First-principles data

## Zr5TaRh6 (C2/m)
r2SCAN results
resistivity times mean free path along worst axis: 41.5 ×10⁻¹⁶ Ω m²

## ScZr3Ru4 (R-3m)
r2SCAN results
unscreened plasma energy of free electrons: 5.15 eV
lowest plasmon: 11.56 eV
sunlight absorbed by an opaque piece: 46 %
daylight through a 10 nm film: 23 %
width of hyperbolic range: 0.00 eV
mean interband ε2 from 800 to 2500 nm: 18

## TaNb6Sb (Pm-3)
r2SCAN results
unscreened plasma energy of free electrons: 2.13 eV
lowest plasmon: 20.59 eV
plasmonic quality −ε1/ε2 at 633 nm: 0.15
sunlight absorbed by an opaque piece: 34 %
daylight through a 10 nm film: 17 %
mean interband ε2 from 800 to 2500 nm: 79

## CsKNaSb (P-3m1)
r2SCAN+rVV10 shifted to the HSE06 gap results
computed onset above band gap: 0.23 eV
onset of direct absorption at 10 per μm: 1.93 eV
direct absorption at 589 nm: 26 per μm
efficiency of an ideal solar cell 0.5 μm thick by direct absorption: 25.1 %

## ZrTa4Ru5 (P4/mmm)
r2SCAN results
interband ε2 (3 eV): 27
interband ε2 (5 eV): 15

## CrF2 (chromium difluoride) (P21/c)
r2SCAN+U results
mean spins with what they induce (Cr): 4 μB

## Ba3Sr4O7 (Immm)
r2SCAN results
elastic constant (C44): 41.6 GPa
elastic constant (C55): 49.0 GPa
elastic constant (C66): 44.5 GPa

## NdCl3·6H2O (P2/c)
r2SCAN+rVV10 results
shear modulus: 10.2 GPa
Young's modulus: 27.2 GPa
Poisson ratio: 0.33
density: 2.42 g/cm³
hydrostatic bulk modulus: 25.5 GPa
universal anisotropy index: 0.54
measured: density 2.3 g/cm³ (298 K)

## SrAuGa (Imm2)
r2SCAN results
interband ε2 (0.5 eV): 38
interband ε2 (0.75 eV): 18
interband ε2 (1 eV): 22
interband ε2 (1.25 eV): 23
interband ε2 (1.5 eV): 27
interband ε2 (2 eV): 17

## Hf2Mn3Al (P63/mmc)
r2SCAN results
volume: 16 Å³ per atom

## In2GaNpCl6 (R3)
r2SCAN+U results
net magnetic moment: 0.4 μB per atom

## ZnAu2Cl8 (C2/c)
r2SCAN+rVV10 results
electrons per atom (filled shells, Zn 3d): 10
band centre from the valence band top (filled shells, Zn 3d): -5.26 eV
electrons per atom (filled shells, Au 5d): 9.0
band centre from the valence band top (filled shells, Au 5d): -3.67 eV
electrons per atom (filled shells, Cl 3p): 5.4
band centre from the valence band top (filled shells, Cl 3p): -1.96 eV